Calculated properties

With CCSD(T)//ωB97X-D3(BJ), we obtain for the gas-phase dissociative electron attachment e⁻ + AgCl(PMe3) → Ag(PMe3)⁻ (as loosely held pieces) + Cl (remark: not checked against measurements) a thermochemical threshold energy at 0 K of 3.48 eV. With rev-vdW-DF2, we obtain for Co(CO)<sub>4</sub> adsorbed on (100)-oriented, Co/Si-terminated CoSi after prior adsorption of 4.3 I atoms per nm² (slab area 1.17 × 10⁻¹⁴ cm² per cell) (remark: it may split as it lands) a shortest bond from adsorbate Co to surface Si of 2.38 Å, a shortest bond from adsorbate Co to surface Co of 2.58 Å, a shortest bond from adsorbate C to surface Co of 1.84 Å, a longest Co-C bond length within the adsorbate of 2.00 Å and a longest C-O bond length within the adsorbate of 1.18 Å. Calculations on the point defect Ta<sub>Ga</sub> in beta-Ga<sub>2</sub>O<sub>3</sub> (space group No. 12) (at the Ga site with 6 O neighbors (average distance 2.00 Å), spin moment 0 μB in the +2 charge state and 1 μB in the +1 charge state) with HSE06 hybrid DFT (remark: such energies were too low in their lab check) yield a vertical photoionization energy (electron release from charge +1) of 1.42 eV. With r²SCAN+rVV10 on r²SCAN geometries, we obtain for cleavage along the (010) plane of N2 O1 Si2 (space group No. 36) (sinoite-type, c < b < a setting, cleaved across a 1.37 Å interplanar gap, both faces N-terminated) (remark: not checked against measurements) a relaxed work of separation (both faces together, in the 1×1 cell) of 4.85 J/m², a rigid work of separation (both faces together, unrelaxed) of 6.54 J/m² and a peak traction (in rigid separation, estimated at r2SCAN's peak opening) of 51.4 GPa. With r²SCAN+rVV10, we obtain for the band of the bend of OH bonded to two Al (the highest in wavenumber of 3 such; 3 modes per cell) at the reacting site before the step O-H* + Si(nPr)Cl3 → O-Si(nPr)Cl2* + HCl on hydroxylated α-Al2O3(0001), with 15.3 bridging OH per nm² (1.4 nm² cell) (remark: not checked against measurements) an infrared intensity (per cell, field normal to the surface) of 30 km/mol. Calculations on a C atom (bonded to H, 2 C and Ir; one of 7 alike) of intact adsorbed (1,5-cyclooctadiene)(ethylcyclopentadienyl)iridium on (111) surface of iridium with 25% of its fcc hollows occupied by oxygen in a 2×2 superstructure (at a coverage of 0.98/nm²) with RPBE ΔSCF on r²SCAN+rVV10 geometries (remark: not checked against measurements; the hole is probably overscreened in this small cell; a charge-transfer final state, so the main line may lie higher) yield a core-level C 1s binding-energy shift (relative to C bonded to H, 2 C and Ir in gaseous Ir(EtCp)(cod), a mean over 7 such atoms, after adding the adsorbate-free surface's work function) of 0.59 eV. With DD-r²SCAN, we obtain for the B<sub>Al</sub>-Zr<sub>Al</sub> associate in wurtzite AlN (space group No. 186) (lowest-energy structure taken separately for each charge) (remark: not checked against measurements) a relaxation volume (charge +1, Fermi level at the valence band top) of -1.8 Å³, a relaxation volume (charge +1, Fermi level at the conduction band bottom) of 5.2 Å³, a slope of the formation energy with tensile biaxial strain in the (001) plane (charge +1, Fermi level at the valence band top) of 77 meV/%, a slope of the formation energy with tensile strain under uniaxial stress along [100] (charge +1, Fermi level at the valence band top, minimum over orientations) of 14 meV/% and a slope of the formation energy with tensile strain under uniaxial stress along [100] (charge +1, Fermi level at the valence band top, maximum over orientations) of 34 meV/%. With TASK on r²SCAN geometries, we obtain for InP (F-43m) with Pb on 3.12% of the In sites (6.1×10²⁰ cm⁻³) (periodic array of neutral dopants, at the undoped r2SCAN+rVV10 lattice, no spin-orbit coupling) (remark: not checked against measurements; one dopant per cell can't show mixed charge states) a number of free carriers per dopant in the host's bands of 0.00. Calculations on the Nb<sub>Zr</sub>-Sc<sub>Zr</sub> associate in monoclinic ZrO<sub>2</sub> (space group No. 14) (lowest-energy structure taken separately for each charge) with HSE06 hybrid DFT (remark: not checked against measurements) yield a relaxation volume (charge -1, Fermi level at the valence band top) of -2.2 Å³ and a relaxation volume (charge -1, Fermi level at the conduction band bottom) of -1.7 Å³. Calculations on an O atom (bonded to 3 Ga; 2.70 Å from the defect) at an O vacancy holding one H (charge -1; as H on metal; the missing O was bonded to 3 Ga; nearest metals Ga at 1.9 Å, Ga at 2.1 Å, Ga at 2.2 Å, Ga at 3.2 Å and Ga at 3.3 Å) in amorphous In-Ga oxide (In:Ga = 1:5) with LAK on r²SCAN geometries (remark: such values missed their lab check; a learned potential made the glass; metals trap two of the electrons, and in HSE06 such forms are almost never as stable as charge +1) yield a quadrupole coupling C_Q of ¹⁷O of 4.91 MHz. With r2SCAN meta-GGA, we obtain for Co_i in amorphous LaAlO<sub>3</sub> (q = 0, average of the lowest-energy sites of the cells) (remark: not checked against measurements; a learned potential made the glass) a solution energy (against bulk Co) of 2.37 eV and a solution energy (against a free Co atom) of -2.26 eV. With r²SCAN on HSE06 geometries, we obtain for the point defect Ni<sub>B</sub> in B1 N1 (space group No. 216) (charge 0, spin 3/2, about Td symmetry, nucleus: Ni with 4 N at 1.79 Å, part of the defect and with the most spin) a net spin on the atom (in its Voronoi cell) of 1.707 electrons.